Crystal & Functional & Result \\
\hline
ZnGeO₃(0001) [R3̄]/Si(111) [Fd3̄m] heterojunction & r2SCAN+rVV10 with HSE06 band edges & Ev(ZnGeO₃) - Ev(Si) -4.09 eV; Ec(ZnGeO₃) - Ec(Si) -0.738 eV \\
F-43m AlAs(110) on Cmce LaOS(111) & r2SCAN+rVV10 with HSE06 band edges & Ev(AlAs) - Ev(LaOS) -1.10 eV; Ec(AlAs) - Ec(LaOS) -1.63 eV \\
AlPO₄(0001) [P3₁21]/Sr₄P₂O(101) [I4/mmm] heterojunction & r2SCAN+rVV10 with HSE06 band edges & Ev(AlPO₄) - Ev(Sr₄P₂O) -4.82 eV; Ec(AlPO₄) - Ec(Sr₄P₂O) 1.12 eV \\
Cu₃TaSe₄(110) [P4̄3m]/CdS(110) [F4̄3m] heterojunction & r2SCAN+rVV10 with HSE06 band edges & Ev(Cu₃TaSe₄) - Ev(CdS) 1.28 eV; Ec(Cu₃TaSe₄) - Ec(CdS) 1.57 eV \\
Bi₂MgO₆(100) [P4₂/mnm]/HfZrO₄(001) [P2₁] [ferroelectric hafnia (100)] heterojunction & r2SCAN+rVV10 with HSE06 band edges & Ev(Bi₂MgO₆) - Ev(HfZrO₄) -0.382 eV; Ec(Bi₂MgO₆) - Ec(HfZrO₄) -5.03 eV \\
LaAlO₃(101̄4) [R3̄c]/CuGaS₂(110) [I4̄2d] heterojunction, fit 2 & r2SCAN+rVV10 with HSE06 band edges & Ev(LaAlO₃) - Ev(CuGaS₂) -2.77 eV; Ec(LaAlO₃) - Ec(CuGaS₂) 0.292 eV \\
RuTe₂(110) [Pa3̄]/MoTe₂(0001) [P6₃/mmc] heterojunction, fit 2 & r2SCAN+rVV10 with HSE06 band edges & Ev(RuTe₂) - Ev(MoTe₂) -0.203 eV; Ec(RuTe₂) - Ec(MoTe₂) -0.710 eV \\
Cs₂Se₃(010) [Cmc2₁]/CaS(100) [Fm3̄m] heterojunction & r2SCAN+rVV10 with HSE06 band edges & Ev(Cs₂Se₃) - Ev(CaS) 0.664 eV; Ec(Cs₂Se₃) - Ec(CaS) -1.09 eV \\